Simulation summary

RPBE on rescaled r2SCAN geometries predicts that interstitial H (H(i)) in Pt [#225] (under 1 bar of H2, if no compound forms) (remark: run without spin, though r2SCAN would give the crystal moments) has a log10 of the hydrogen solubility (atoms per host atom) at 100 °C of -11.1, a log10 of the hydrogen solubility (atoms per host atom) at 400 °C of -7.2 and a log10 of the hydrogen solubility (atoms per host atom) at 800 °C of -5.3.
RPBE predicts that Au on the Al site (Au(Al)) in L12 ScAl3 [#221] (remark: not checked against measurements) has a trace of the relaxation volume tensor of 1.2 Å3, a (dE_f/dε_∥)_min over orientations, (001) biaxial strain, tension positive of -30 meV/%, a (dE_f/dε_∥)_max over orientations, (001) biaxial strain, tension positive of 0 meV/%, a strain derivative of the defect formation energy for uniaxial stress along [100] (tensile strain positive), minimum over defect orientations of -12 meV/% and a strain derivative of the defect formation energy for uniaxial stress along [100] (tensile strain positive), maximum over defect orientations of 13 meV/%.
transition-state theory on HSE06-D3(BJ)//r2SCAN+rVV10 gives the reaction Mo(NtBu)2(NMe2)* + H2 → MoH(NtBu)2* + HNMe2 on amorphous Si3N4 with 4.3 NH2 and 4.3 NH per nm², carrying the product of N-H* + Mo(NtBu)2(NMe2)2 → N-Mo(NtBu)2(NMe2)* + HNMe2 (2.33 nm² cell, gas at 10 Pa) (remark: not checked against measurements; its edge-sharing tetrahedra may be unusually reactive; one patch of a glass that a learned potential made; the adsorbed and transition states count from slightly different forms of the surface; the reference surface relaxed to a lower form; the slab has a lower form) an Arrhenius activation energy referenced to the adsorbed state at 250 °C of 1.35 eV and a lg(k/s⁻¹) for the reaction starting from the adsorbed state, 250 °C of -2.9.
rev-vdW-DF2 predicts that CO on Mo(321) has an adsorption zero-point energy difference, adsorbed minus free state of 0.03 eV, a net Bader charge of the adsorbate of -1.11 e, a ΔΦ upon adsorption (1 adsorbate per 1.11 nm²) of 0.15 eV and a highest adsorbate normal-mode frequency (harmonic approximation) of 1228 cm^-1.
rev-vdW-DF2 predicts that the reaction Al(CH3CH(CH2)CH3)2* → Al(CH3CH(CH2)CH3)* + CH3CH(CH2)CH3* on Al-terminated Al3Ti(110) (remark: this method puts whole depositions too far uphill) has a reaction energy with each species adsorbed separately of -0.01 eV.
PBEsol + spin-orbit coupling + Landauer transport predicts that the Σ89 (13 3 0)[001] symmetric tilt grain boundary in bcc W (remark: the same calculation in r2SCAN missed its lab check) has a RA product of 1.16 fΩ m², a 1 − T̄ (T̄ = mean electron transmission probability) of 48.4 % and an areal Landauer conductance of 0.4184 ×10¹⁵ S/m².
r2SCAN+rVV10 gives pseudomorphic Zr on bare TiC(100) (3 monolayers) a WF of 4.11 eV, a minimum interatomic distance between the first monolayer and substrate C of 2.30 Å, a QTAIM (Bader) charge per atom of the first layer of 0.33 e, an abs(ms) per atom in the topmost layer, Hirshfeld partitioning of 0.60 μ_B and a surface-layer d-band centre with respect to the Fermi level of 1.53 eV.
DFT-r2SCAN gives a Ga atom (bonded to 4 O; 2.83 Å from the defect) at interstitial H (charge -1; as a hydroxyl; nearest metals Zn at 2.6 Å, In at 2.6 Å, In at 2.7 Å, Ga at 2.8 Å and Ga at 3.1 Å) in a-InGaZnO (In:Ga:Zn = 4:2:3) (remark: such values missed their lab check; a learned potential made the glass; it may ionize in a larger cell; metals trap two of the electrons, and in HSE06 such forms are almost never as stable as charge +1) a ⁷¹Ga quadrupole coupling constant (C_Q) of 12.9 MHz and a quadrupole asymmetry parameter η of 0.26.
B2GP-PLYP-D3(BJ)//ωB97X-D3(BJ) predicts that the gas-phase dissociative electron attachment e⁻ + Ti(SiH3)Cl3 → Ti(SiH3)Cl2 + Cl⁻ (remark: not checked against measurements) has a 0 K thermochemical limit for the reaction of 0.94 eV.
PBE0-D3(BJ) predicts that the gas-phase reaction Sn(hmds)2 + HF → SnF(hmds) + SiMe3(NHSiMe3) (hmds: bis(trimethylsilyl)amido) (remark: not checked against measurements; the reactants first form a complex; the barrier from the reactants' complex may be much higher) has a one-step activation enthalpy at 298 K relative to the separated reactants of -34.7 kJ mol⁻¹ and an entropy of activation at 298 K and 1 bar (elementary step, from separated reactants) of -146 J/(mol K).
r2SCAN+rVV10 + spin-orbit coupling gives free-standing 1T-HfS2 monolayer with Cr at the Hf site (remark: a shallow level, mostly set by the cell's size; depends on the cell's size; one charge is never the lowest in HSE06 (negative U); such values missed their lab check) an acceptor level (-/0) above Ev of 0.22 eV, an acceptor level (-/0) below Ec of 1.34 eV and an ε(0/-1) vs. vacuum of -6.42 eV.
PBEsol ΔSCF on r2SCAN+rVV10 geometries gives a Ga atom (bonded to 3 C, and to O of the surface) of intact adsorbed GaEt3 on hydroxyl-covered (0001) face of alpha-Al2O3 bearing 15.3 bridged OH groups per square nanometre (coverage 0.73 per nm²) (remark: not checked against measurements) a core-level Ga 2p3/2 binding-energy shift (relative to Ga bonded to 3 C in gaseous GaEt3) of -2.11 eV.
r2SCAN-D4//ωB97X-D3(BJ) gives the gas-phase ion-pair formation e⁻ + Ga(OEt)2 → Ga(OEt)⁺ + OEt⁻ + e⁻ (remark: not checked against measurements) a 0 K thermochemical limit for the reaction of 8.85 eV.
r2SCAN-D4//ωB97X-D3(BJ) gives gaseous TeF (name: tellurium monofluoride) (remark: not checked against measurements) an ionisation energy (vertical) of 9.13 eV, an AIE of 9.10 eV, an electron affinity (vertical) of 1.96 eV and a vertical detachment energy (VDE) of the anion of 2.11 eV.
harmonic transition-state theory on optB88-vdW//rev-vdW-DF2 predicts that the surface reaction SiCl2F_ads → SiClF_ads + Cl_ads on NiSi(010) terminated by both Ni and Si atoms (axis convention b < a < c) (remark: the same calculation in rev-vdW-DF2 missed its lab check on barriers) has a log10 of the forward rate constant in s⁻¹ at 200 °C of 10.8, a log10 of the forward rate constant in s⁻¹ at 300 °C of 11.0, a log10 of the forward rate constant in s⁻¹ at 400 °C of 11.2 and a log10 of the reverse reaction rate per site in s⁻¹ at unit coverages and 300 °C of 6.0.
DFT-r2SCAN gives Ti on the Si site neighboring a C self-interstitial (Ti(Si)–C(i)) in 4H-SiC [#186] (4H polytype, charge 0, Cs symmetry, local vibrational mode: the highest of 3, mainly a stretch of C-C) a kinetic energy distribution (KED) fraction for the C atom in the defect of 0.57, an E_kin(atom)/E_kin(mode) for one C at 1.34 Å from the defect C of 0.41 and an angle of the mode eigenvector to the crystallographic c axis at the defect's carbon atom of 82 °.